First-principles data

At the HSE06 level, CaCuN (P42/mmc) shows a theoretical energy band gap of 1.38 eV.

At the an optimally tuned hybrid level, magnesite (MgCO3) (R-3c) shows a theoretical energy band gap of 9.33 eV.